DFT results

When ZnMoCl4 [Cm] is calculated with r2SCAN+U+rVV10, the magnetization M is 0.0 μB/atom. When ScNi3Be2 [P6/mmm] is calculated with r2SCAN meta-GGA, the shear elastic modulus is 96.6 GPa and the E is 241 GPa. We ran r2SCAN+U+rVV10 on ZnMn2Cl6 [Pnnm] and found that its magnetization M is 0.0 μB/atom. We ran HSE06 hybrid DFT on Ca2MnWO6 [P21/c] and found that its V/N is 12 Å³/atom. We ran r2SCAN meta-GGA on KCuF4 [Cmcm] and found that its V/N is 14 Å³/atom. When AgOsO3 [R-3c] is calculated with r2SCAN meta-GGA, the mass density is 10.18 g cm⁻³, the energy relative to the most stable decomposition products is 100 meV/atom and the E_coh per atom is 4.65 eV/atom. When ordered Ga0.5Al0.5BO3 [P2/c] is calculated with HSE06 hybrid DFT, the V/N is 8 Å³/atom. When BaCu6As2 [P4/mmm] is calculated with r2SCAN+rVV10, the mass density is 7.42 g cm⁻³, the energy relative to the most stable decomposition products is 18 meV/atom, the E_coh per atom is 4.02 eV/atom and the density of states at the Fermi level is 0.33 per eV per atom. We ran GGA-PBE on D022 HfGa3 [I4/mmm] and found that its bulk modulus B is 101 GPa. When Cu3Au3Si [R-3m] is calculated with r2SCAN meta-GGA, the V/N is 15 Å³/atom. We ran GGA-PBEsol on LaEuO2Se [Cmcm] and found that its Hubbard-I f-to-conduction-band excitation energy is 8.1 eV. When Li10Ti3Si2O15 [Cmc21] is calculated with r2SCAN meta-GGA, the V/N is 11 Å³/atom. We ran r2SCAN+rVV10 on Ni2CoO6 [P-31m] and found that its mass density is 5.23 g cm⁻³, its energy relative to the most stable decomposition products is 52 meV/atom and its E_coh per atom is 4.51 eV/atom. We ran r2SCAN meta-GGA on Rb2AgRhCl6 [Fm-3m] and found that its V/N is 25 Å³/atom. When ScRhAs [Pnma] is calculated with r2SCAN meta-GGA, the V/N is 16 Å³/atom. We ran r2SCAN meta-GGA on MgIrAs [P4/nmm] and found that its V/N is 17 Å³/atom.